FrLa3F10 (Fm-3m) / r2SCAN / energy separation between the two highest valence bands: 0.00 eV
CdBeTe2 (Pmc2_1) / r²SCAN+rVV10 / energy separation between the two highest valence bands: 0.25 eV
CsPbDyI6 (P312) / r²SCAN+rVV10 / energy separation between the two highest valence bands: 0.30 eV
BaUZrO6 (P-31c) / r2SCAN / energy separation between the two highest valence bands: 0.03 eV